Simulation summary

formula  space group  case  method  volume [Å³ per atom]
Zr₃AgZn₂  P4/mmm  +1.6% (001) biaxial strain  PBEsol  18.5
Zr2NiAl8  P4/mmm  -  LDA  15.9